Computed values

ZrReS4 (space group Cm) was studied in r²SCAN+D3(BJ) (remark: without LO-TO splitting), where its maximum zone-center phonon frequency (no LO-TO splitting) equals 399 cm^-1.
Ba4SeS2Te (space group Pmmm, orthorhombic) (uniaxial [001] strain of +1%) was studied in N12, where its calculated min. direct gap equals 1.839 eV.
CaGeN (space group P4/nmm) (+3% uniaxial strain along [001]) was studied in r²SCAN, where its cell parameter a equals 3.624 angstrom, its unit-cell edge length c equals 7.384 angstrom, its calculated density equals 4.339 g/cc, its mean nearest-neighbour (NN) spacing equals 2.061 angstrom, its shortest N–neighbor distance in the first coordination shell equals 1.855 angstrom and its longest N bond length in the first coordination shell equals 1.855 angstrom.
PbFe5 (space group P-3m1, trigonal) was studied in GGA-PBEsol, where its v_t (polycrystal) equals 2.366 km/s and its Debye temperature from elastic constants equals 335.9 K.
Within GGA-PBEsol, Mg5S4Te (space group I-4m2, tetragonal) (+2% biaxial strain parallel to (001)) is found to have an energy relative to the unstrained structure of 2.144 meV atom⁻¹ and a mean in-plane stress σ_∥ (positive = tensile) of 0.677 GPa.
Al3P2As (space group I-4m2) (+3% biaxial strain in the (001) plane, other dimensions held) was studied in r²SCAN+D4, where its calculated min. direct gap equals 2.230 eV.
Within HSE, In3IrLa (space group I4mm, tetragonal) is found to have a DOS within ~0.2 eV of E_F of 0.493 states/eV per atom, a Voigt–Reuss–Hill shear modulus of 26.27 GPa, an isotropic Young's modulus in the Voigt–Reuss–Hill (VRH) scheme of 70.88 GPa, a single-crystal elastic constant C11 of 106.7 GPa, a single-crystal elastic constant C12 of 68.41 GPa and a single-crystal elastic constant C13 of 61.27 GPa.
Within PET-OMat-S (machine-learned potential), TiRhAg2Al8 (space group P422) is found to have a ΔH_f of -0.14 eV/atom.
Within r²SCAN, TiSi4C5 (space group P3m1, trigonal) (remark: without LO-TO splitting) is found to have a maximum zone-center phonon frequency (no LO-TO splitting) of 907 cm^-1.
Bi4Sr4Rb3K (space group I4mm, tetragonal) was studied in r²SCAN, where its highest Gamma-point phonon wavenumber of the calculated cell equals 145.3 cm^-1 and its formation energy referenced to the P4/nmm phases of RbSrBi and KSrBi equals 0.789 meV atom⁻¹.
ZnCuLaMg (space group Imm2, orthorhombic) was studied in AM05, where its calculated energy band gap equals 0.00 eV.
Zn2Mg3O5 (space group R-3m, rhombohedral) (+0.8% biaxial strain parallel to (0001)) was studied in HSE, where its calculated energy band gap equals 4.64 eV.
WMoOF8 (space group Cm, monoclinic) was studied in PBEsol+DMFT, where its largest persistent d-electron local moment in the paramagnet equals 1.722 Bohr magnetons and its largest instantaneous d-electron local moment equals 2.058 Bohr magnetons.
In2RuFeSc2 (space group Amm2, orthorhombic) was studied in GGA-PBEsol (remark: without LO-TO splitting), where its maximum zone-center phonon frequency (no LO-TO splitting) equals 281 cm^-1.
PdAg2Mg6 (space group P-3m1, trigonal) was studied in GGA-PBEsol, where its ΔH_f equals -0.26 eV/atom.
In7As2Sb5 (space group R3m, rhombohedral) was studied in r²SCAN, where its calculated energy band gap equals 0.00 eV.